Simulation summary

AgHg2GaSe4 (I-42m) was studied in r2SCAN meta-GGA, where its lattice constant a equals 6.099 Å and its lattice constant c equals 11.71 Å.
Rh substituting for Co in Mo2Ir3Co3 (P-6m2) (1 in 9) was studied in r2SCAN meta-GGA, where its lattice constant a equals 5.378 Å, its lattice constant c equals 4.268 Å, its mean distance from the doped site to its 12 nearest neighbours equals 2.685 Å and its change in volume per atom equals 0.908 %.
Pt2Cu3 (P4/mmm) was studied in DFT (PBEsol), where its density of states within about 0.4 eV of the Fermi level equals 0.794 states/eV per atom, its shear modulus (Hill average) equals 67.53 GPa, its Young's modulus (Hill average) equals 183.2 GPa, its elastic constant C11 equals 318.3 GPa, its elastic constant C12 equals 152.6 GPa and its elastic constant C13 equals 195.5 GPa.
Within HSE06 hybrid DFT, a (11-20)-oriented NbAu2Ag surface (R3m) (4.4 Å thin film) (remark: doubtful: it includes the strain energy of another functional's geometry) is found to have a surface energy of 1.2 J/m2.
Within DFT-LDA, a (001)-oriented VW2 surface (I4/mmm) (18.5 Å thin film) is found to have a work function of 3.9 eV.
The (100) surface of MgHf4N5 (I4/m) (10.6 Å film) was studied in DFT (PBEsol), where its density of states within about 0.2 eV of the Fermi level equals 0.327 states/eV per atom.
a (110)-oriented NbRu5Al4 surface (P4/mmm) (4.3 Å thin film) was studied in HSE06 hybrid DFT, where its density of states within about 0.2 eV of the Fermi level equals 0.658 states/eV per atom.
A Si substitutional on Te (Si_Te) in Cu2CdGeTe4 (I-42m) (1 out of 16) was studied in r2SCAN meta-GGA, where its lattice constant a equals 6.139 Å, its lattice constant c equals 11.95 Å, its mean distance from the doped site to its 4 nearest neighbours equals 2.411 Å and its change in volume per atom equals -1.933 %.
A Pb substitutional on Al (Pb_Al) in ZrNiCuAl (F-43m) (1 out of 8) was studied in HSE06 hybrid DFT (remark: doubtful), where its substitution energy equals 1.0 eV.
Ni3CuAl3 (R3m) was studied in HSE06 hybrid DFT (remark: doubtful: it includes the strain energy of another functional's geometry), where its formation energy equals 0.0 eV/atom.
Within r2SCAN meta-GGA, Pd4Ag (Immm) is found to have a volume of 15 Å³/atom.
A Cd substitutional on Au (Cd_Au) in Rh3AuZn4 (Pmmm) (1 out of 4) was studied in HSE06 hybrid DFT, where its substitution energy equals 0.4 eV.
a (010)-oriented Ti2N2S surface (Cmc21) (8.9 Å thin film) was studied in HSE06 hybrid DFT, where its computed smallest direct gap equals 2.741 eV.
A neutral vacant Si site (Va_Si) (site 1 of 2) in ordered Ge0.5Si2.5N4 (I-4) (supercell of 28 atoms) was studied in HSE06 hybrid DFT, where its mean outward shift of the defect site's first shell of neighbours equals 0.124 Å and its largest shift of a host atom equals 0.190 Å.
Within HSE03, Ag11AuSn4 (Pm) (two widely spaced dopants) (remark: doubtful: it includes the strain energy of another functional's geometry) is found to have an interaction energy of the pair (negative for attraction) of 0.031 eV.
Within rigid-ion Morse (force field), a (110)-oriented Mg5ZnO6 surface (P-4m2) (4.0 Å thin film) is found to have a surface energy of 0.9 J/m2.
A neutral As-on-Ga antisite (As_Ga) (next to 2 As and 2 P) in Ga4NPAs2 (Amm2) (32-atom supercell, elemental reference states) was studied in r2SCAN meta-GGA, where its formation energy equals 1.6 eV.
Within rev-vdW-DF2, a neutral vacant W site (Va_W) in TaWO4 (Cm) (36-atom supercell, elemental reference states) (remark: doubtful: it includes the strain energy of another functional's geometry) is found to have a formation energy of 4.0 eV.
a (111)-oriented Cs2PoAt6 surface (Fm-3m) (20.7 Å thin film) was studied in DFT (PBEsol) (remark: doubtful: the cell isn't fully relaxed), where its electron affinity equals 4.5 eV.
Within DFT-LDA, a (010)-oriented Zr2Co2Al surface (Immm) (13.0 Å thin film) (remark: doubtful: it includes the strain energy of another functional's geometry) is found to have a surface energy of 2.4 J/m2.
Within HSE06 hybrid DFT, a (100)-oriented ScFeSi surface (P4/nmm) (5.8 Å thin film) is found to have a work function of 4.0 eV.
The (111) surface of Ir6Al2B (Fm-3m) (18.1 Å film) was studied in r2SCAN meta-GGA, where its density of states within about 0.2 eV of the Fermi level equals 0.583 states/eV per atom.
Within r2SCAN meta-GGA, Zn substituting for Al in Ti2Al (I4/mmm) (1 in 9) is found to have a density of states within about 0.4 eV of the Fermi level of 0.737 states/eV per atom.
Within MACE-MPA-0 (machine-learned potential), Co substituting for Al in NiAs-type AlAs (P63/mmc) (1 in 18) is found to have a substitution energy of 0.8 eV.
CaHfGeO5 (C2) was studied in r2SCAN meta-GGA, where its lattice constant a equals 13.69 Å, its lattice constant b equals 9.104 Å and its lattice constant c equals 6.829 Å.
Within EV93, a (100) surface slab of TiCo2Al2 (film thickness ~11 Å) is found to have a density of states within about 0.2 eV of the Fermi level of 0.710 states/eV per atom, a spin polarisation near the Fermi level of 2.19 % and a largest spin moment on one atom of 1.408 μB.
A neutral vacant Se site (Va_Se) (site 2 of 2) in ordered Cd0.5Zn0.5S0.8Se0.2 (Cm) (40-atom supercell, elemental reference states) was studied in TM (remark: doubtful: it includes the strain energy of another functional's geometry), where its formation energy equals 2.8 eV.
Within HSE06 hybrid DFT, Ca2LaFe3O9 (P-3m1) is found to have a largest spin moment on one atom of 3.862 μB.
Ge substituting for P in Fe2P2O7 (C2/m) (1 in 6) was studied in DFT (PBEsol), where its net spin moment of the cell equals 25 μB and its largest spin moment on one atom equals 3.602 μB.
The (11-20) surface of W2Al (P-3m1) (11.1 Å film) was studied in SevenNet-l3i5 (machine-learned potential), where its surface energy equals 2.6 J/m2.
Sr2PdAuZn2 (Pmc21) was studied in DFT-LDA, where its density of states within about 0.4 eV of the Fermi level equals 0.495 states/eV per atom.
La2SiBr2 (C2/m) was studied in HSE12, where its computed band gap equals 0.7 eV.